First-principles data

## AlB2-type tantalum diboride [P6/mmm]
vdW-DF-cx results
P-wave velocity: 6.88 km s⁻¹
shear wave velocity: 4.06 km s⁻¹
θ_Debye: 638 K
lab value: Debye temperature 452 K (calorimetric, low temperature, acoustic modes only convention, low-temperature heat capacity)

## AlB2-type chromium diboride
vdW-DF-cx results
P-wave velocity: 9.88 km s⁻¹
shear wave velocity: 6.01 km s⁻¹
θ_Debye: 1001 K
lab value: Debye temperature 726 K